HSE predicts that trigonal Sr2SbCl (P3m1) has a calculated widest gap near the Fermi level of 1.891 eV and a calculated gap between filled and empty levels of 1.891 eV. GGA-PBEsol predicts that CaHgGeSb2 (P-6m2) has a density of states within about 0.4 eV of the Fermi level of 0.519 states/eV per atom. PBE+D3 gives a nanosheet of CdI2-type SnSe2 (5L) an ionization energy of 5.82 eV. GGA-PBEsol predicts that RuIr3O8 (Cmmm) has a lattice constant a of 6.333 Å, a lattice constant b of 6.335 Å, a lattice constant c of 6.298 Å, a density of 10.59 g/cm³, a mean distance to the nearest neighbour of 1.953 Å and a shortest distance between two atoms of 1.939 Å. GGA-PBEsol predicts that a neutral Si-on-Ge antisite in RuNiGeSi (P21) (32-atom cell) has a calculated gap between filled and empty levels of 0.000 eV. GGA-PBE predicts that Sb incorporated on the Ge sublattice (SbGe) in cubic Ge3N4 (I-43d) (1 in every 12 substituted) has a lattice constant a of 6.960 Å, a mean distance from the doped site to its 4 nearest neighbours of 2.087 Å and a change in volume per atom of 3.803 %. LDA predicts that orthorhombic GeSnO4(010) surface (Cmmm) (6.6-Å-thick slab) has an electron affinity of 6.84 eV. r²SCAN gives a neutral vacant Si site (VSi) (site 4 of 5) in monoclinic Ge7Si5 (Cm) (calculated in a cell of 36 atoms) (remark: doubtful: the moment doesn't fit the electron count, so bands are partly filled on this k-mesh) a calculated gap between filled and empty levels of 0.000 eV. GGA-PBEsol predicts that tetragonal KAlF4(100) surface (I-4m2) (14.6-Å-thick slab) has an electron affinity of 2.59 eV. LDA gives cristobalite SiO2(001) surface (P4_12_12) (6.9-Å-thick slab) an ionization energy of 8.15 eV. In experiments on SiO2 (amorphous), the ionisation energy is 9.4 eV. RPBE gives NaCl-type YBi(001) surface (19.0-Å-thick slab) (remark: doubtful: it includes the strain energy of another functional's geometry) a surface energy of 0.37 J/m². GGA-PBEsol gives monoclinic Hf6C5 (C2/m) a formation energy of -0.97 eV per atom.